{"compound": "Hf2ZrTaSi8", "space_group": "No. 21", "method": "RPBE", "remark": "doubtful: it includes the strain energy of another functional's geometry", "alloy formation enthalpy from the F222 parent compounds HfZrSi4 and HfTaSi4 [meV per atom]": -1.598}